Calculated properties

- In2Al2Sb3As (R3m): PBEsol elastic stiffness coefficient c44 22.21 GPa, ν_VRH 0.290, empirical Vickers hardness estimate 3.744 GPa, polycrystalline longitudinal elastic wave velocity v_l 4.109 km s⁻¹, polycrystalline shear wave velocity 2.235 km s⁻¹, θ_D from elastic constants 238.2 K
- Ca2AuGa (Fm-3m): WC elastic stiffness coefficient c44 38.37 GPa, ν_VRH 0.294, polycrystalline longitudinal elastic wave velocity v_l 3.616 km s⁻¹, polycrystalline shear wave velocity 1.953 km s⁻¹, θ_D from elastic constants 227.3 K